formula & space group & case & functional & work function Φ [eV] \\
\hline
SrCuGe & #109 & (110) face, 4.6-Å-thick slab & HSE06 & 2.6 \\
TiNb2Ga4 & #139 & (101) face, 4.2-Å-thick slab & r²SCAN & 4.5 \\
Rh3Sn4 & - & (100) film, about 12 Å thick, with Ni for the outermost Rh & r²SCAN & 4.2 \\
CaLa3Pt2 & #26 & (110) face, 8.6-Å-thick slab & vdW-DF-cx & 1.5 \\